First-principles data

crystal & system & method & remark & result \\
\hline
second transition state in the aqueous cleavage of the Si-N bond of Si(NH2)(OH)2-NHSiH3 (a cluster model of silicon nitride) by HF with H3O⁺ & 3 further explicit waters, etchant at 1 mol/L, its parts already together, associative path; at this point: H transfer & B3LYP-D4/C-PCM & - & d(Si–N) for the bond to the leaving group 1.791 Å; modulus of the imaginary frequency ωi 964 cm^-1 \\
clean Si(001)-2×1 & band of the umbrella of GeH3 bonded to Ge (one mode per cell) at the reacting site after the step GeH4(g) → GeH3* + H* (at neighbouring atoms of two dimers in one row (bare Ge and bare Ge)), 2.4 nm² cell & r2SCAN+rVV10 & not checked against measurements; this method's intensities are noisy on Si and Ge, and weak ones by twofold or more; the product may have lower forms & integrated IR absorption intensity per cell, polarised along the surface normal 120 km/mol \\